DFT results

crystal & symmetry & method & remark & hole mass (harmonic mean over directions) [m_e] \\
\hline
ZnCdP2O6 & R3 & PBE+D3 & doubtful & 5.896 \\